First-principles data

harmonic transition-state theory on rev-vdW-DF2 run on reaction Ru(EtCp)(dmpd)* → Ru(cyclo[C(CHCH3)CHCHCHCH])(dmpd)* + H* on Ru(0001) precovered with 5.0 H per nm², 1.59 nm² cell, dmpd: 2,4-dimethylpentadienyl (remark: this method missed its lab check on clean surfaces' barriers; the search may have missed a lower arrangement of the layer; any barrier to entering the layer is left out; may be too fast, as any rise to the separated fragments isn't counted) finished: log10(reaction probability per collision from the gas) at 300 °C, site blocking by the layer ignored = 0.0
harmonic transition-state theory on rev-vdW-DF2 run on the reaction NH3* → NH2* + H* on Mo(110) precovered with 2.9 (CH3)3CN per nm², 1.75 nm² cell (remark: this method missed its lab check on clean surfaces' barriers; any barrier to entering the layer is left out) finished: log10(reaction probability per collision from the gas) at 300 °C, site blocking by the layer ignored = -1.1